baddeleyite-type hafnia, W_Hf-O_i associate, ground-state structure at each charge state q
functional: r2SCAN meta-GGA
remark: the supercell may bias an open shell's anisotropy; not checked against measurements
lowest of the three principal elastic dipole components, charge -1, Fermi level pinned to the VBM (positive = lattice dilation): -8.7 eV
elastic dipole tensor, middle principal component, q = -1, E_F at VBM, positive if the defect expands the lattice: -3.6 eV
maximum eigenvalue of the elastic dipole tensor P_ij for q = -1 and E_F = E_VBM (positive = expansive): 3.2 eV

4H-SiC (space group P63mc), B on Si's site, in its lowest form at each charge
functional: HSEsol
remark: not checked against measurements
lowest eigenvalue of the elastic dipole tensor in charge state 0 (positive for lattice expansion): -8.3 eV
P_2 (q = 0), elastic dipole tensor eigenvalue with P_1 ≤ P_2 ≤ P_3 (positive for expansion): -7.5 eV
highest principal component of the elastic dipole tensor, P_max (charge state 0, positive for expansion of the host): -4.7 eV